Formula; Case; Functional; Remark; Result
methylated a-SiO₂ slab modeling SiOCH, bearing 2.8 Si-CH₃ groups and 1.4 OH groups per nm²; "reaction Ru(tmm)(CO)3 → Ru(tmm)(CO)2* + CO (Ru(tmm)(CO)3 = tricarbonyl(trimethylenemethane)ruthenium) at a full inhibitor layer of (tert-butyl)(dimethylamino)dimethylsilane (bound by SiMe2(tBu)(NMe2) + H* → SiC6H15* + C2H7N; 0.7 per nm²), 1.45 nm² supercell"; rev-vdW-DF2//r2SCAN+rVV10; "not checked against measurements; a spectator ligand has slipped on or left its metal; from a constrained structure, not a true saddle; one patch of a glass that a learned potential made; the constraint may raise the top; the slab may have a lower form; the true top may be higher"; "ΔE‡ relative to the separated reactants 1.98 eV; barrier height measured from the adsorbed state 2.49 eV; inhibitor-induced shift in transition-state energy (inhibited minus uninhibited surface, each at its best site) 0.77 eV"
clean TiN (100) facet; "reaction Ru(tmm)(CO)3 → Ru(tmm)(CO)2* + CO* (Ru(tmm)(CO)3 = tricarbonyl(trimethylenemethane)ruthenium) at a full inhibitor layer of benzoic acid (bound by PhCOOH → C7H5O2* + ½ H2; 5.6 per nm²), less one molecule per cell,, 1.78 nm² periodic slab, gas held at 10 Pa"; transition-state theory on rev-vdW-DF2//r2SCAN+rVV10; "not checked against measurements; from a constrained structure, not a true saddle; other bonds change too; with estimated vibrations"; "k_B T² d ln k/dT for the reaction from the adsorbed state at 250 °C 4.31 eV; log10 of the rate constant from the adsorbed state in s⁻¹ at 250 °C -30.3; log10 of the reactive sticking coefficient at 250 °C -45.7"
bare ruthenium(0001); "reaction Hf(MeCp)2Me2 → C14H19Hf* + H* (by C-H scission; Hf(MeCp)2Me2 = dimethylbis(methylcyclopentadienyl)hafnium), 1.57 nm² supercell"; r2SCAN+rVV10; "this method missed its lab check on barriers; a higher saddle may lie on the way; a lower path may exist; the adsorbed molecule has a nearly broken bond"; barrier height measured from the adsorbed state 0.31 eV
bare copper(111); "reaction CoCp(CO)2 → Co(C5H5)(CO)* + CO* (CoCp(CO)2 = dicarbonyl(cyclopentadienyl)cobalt) at a full inhibitor layer of butanethiol (bound by BuSH → C4H9S* + ½ H2; 6.1 per nm²), less one molecule per cell,, 1.48 nm² periodic slab, gas held at 10 Pa"; transition-state theory on rev-vdW-DF2//r2SCAN+rVV10; "not checked against measurements; the product can fall back, so it assumes a further step that takes 1 s; the top may be a constrained point on the way into the layer; with estimated vibrations"; "log10(net TOF / s⁻¹) at 150 °C, without competing reactions -30.6; log10(net TOF / s⁻¹) at 250 °C, without competing reactions -27.3; log10(net TOF / s⁻¹) at 350 °C, without competing reactions -25.0"
a-HfO₂ with chemisorbed Mo(NtBu)2(NMe2) (OH: 6.7 nm⁻², bound through O, formed from Mo(NtBu)2(NMe2)2 + O-H* with HNMe2 released); reaction Mo(NtBu)2(NMe2)* + H2 → MoH(NtBu)2* + HNMe2, 2.39 nm² supercell; r2SCAN+rVV10; one patch of a glass that a learned potential made; "d_TS(H–N) of the bond formed in the reaction 1.42 angstrom; d_TS(Mo–H) of the bond formed in the reaction 1.87 angstrom; H-H distance at the transition state, for a bond that the reaction breaks 0.97 angstrom; Mo–N separation at the saddle point for the bond that breaks 2.30 angstrom; lower limit of the transition-state imaginary frequency 916 cm⁻¹; ΔZPE‡ relative to the separated reactants 0.15 eV"
bare W(110); "reaction [C6H5N]H* + HfCp(OMe)3 → [C6H5N]Hf(C5H5)(OMe)2* + MeOH (HfCp(OMe)3 = (cyclopentadienyl)trimethoxohafnium) at a full inhibitor layer of aniline (bound by aniline → C6H6N* + ½ H2; 2.7 per nm²), 1.48 nm² cell, gas at 10 Pa"; transition-state theory on r2SCAN+rVV10; "not checked against measurements; with estimated vibrations"; "k_B T² d ln k/dT for the reaction from the adsorbed state at 250 °C 0.67 eV; log10 of the first-order pre-exponential factor for reaction of the adsorbed species in s⁻¹ at 250 °C 7.1; log10 of the rate constant from the adsorbed state in s⁻¹ at 250 °C 0.6; log10(k_−1/s⁻¹) for the reverse step at 250 °C 10.8; log10 of the reactive sticking coefficient at 250 °C -10.0"
OH-terminated a-MoO₃ (4.1 OH/nm²) as a model for molybdenum native oxide; "reaction Ru(tmm)(CO)3 → Ru(tmm)(CO)2* + CO (Ru(tmm)(CO)3 = tricarbonyl(trimethylenemethane)ruthenium) at a full inhibitor layer of pyridine (bound by pyridine → C5H4N* + H*; 2.0 per nm²), 1.46 nm² supercell"; r2SCAN+rVV10; "not checked against measurements; one patch of a glass that a learned potential made"; ΔE_r for forming the adsorbed products from the non-interacting reactants 0.58 eV
amorphous Si3N4 with 4.3 NH2 and 4.3 NH per nm², carrying the product of Ru(PhEt)(Et-chd) → Ru(PhEt)* + Et-chd; reaction Ru(PhEt)* + H2 → Ru(H2)* + PhEt (with the co-reactant's H-H bond parted), 1.16 nm² supercell; HSE06-D3(BJ)//r2SCAN+rVV10; "not checked against measurements; a lower path may exist; from a constrained structure, not a true saddle; its edge-sharing tetrahedra may be unusually reactive; one patch of a glass that a learned potential made; the precursor's own reaction is doubtful; the reference surface relaxed to a lower form; the slab has a lower form; the surface rearranged as it relaxed"; ΔE‡ relative to the separated reactants 0.75 eV